{"formula": "an isolated pair of neutral Ba and Lu atoms", "case": "lowest electronic state found", "xc": "scalar-relativistic r²SCAN", "energy spacing of the two most stable electronic configurations identified at an interatomic distance of 0.5 Å [eV]": 0.88, "energy spacing of the two most stable electronic configurations identified at an interatomic distance of 0.6 Å [eV]": 0.11, "energy spacing of the two most stable electronic configurations identified at an interatomic distance of 0.8 Å [eV]": 0.41, "energy spacing of the two most stable electronic configurations identified at an interatomic distance of 0.9 Å [eV]": 0.25, "energy spacing of the two most stable electronic configurations identified at an interatomic distance of 1 Å [eV]": 0.82, "energy spacing of the two most stable electronic configurations identified at an interatomic distance of 1.1 Å [eV]": 0.84}